Computed values

formula	system	theory	remark	result
O vacancy with added NH near the interface of amorphous Al<sub>2</sub>O<sub>3</sub> on β-Ga<sub>2</sub>O<sub>3</sub>(-201)	1.1 Å into the amorphous Al2O3 from interface 1	r2SCAN meta-GGA	one site in one model; one charge is only metastable; the glass itself may hold the carrier; the passivant doesn't stay bonded at the defect; the same calculation in HSE06 missed its lab check	ε(+1/0) above the β-Ga<sub>2</sub>O<sub>3</sub> valence band maximum 0.63 eV
oxygen vacancy with an added hydrogen atom near the interface of amorphous SiO<sub>2</sub> deposited on β-Ga<sub>2</sub>O<sub>3</sub>(-201)	1.0 Å into the β-Ga2O3 from interface 1	TASK	one site in one model; the passivant doesn't stay bonded at the defect; a nearby site is lower; a lower state of another sort isn't counted; includes a wider rearrangement of the stack; its depth differs with its charge; the same calculation in HSE06 missed its lab check	ε(+3/+1) above the β-Ga<sub>2</sub>O<sub>3</sub> valence band maximum 1.72 eV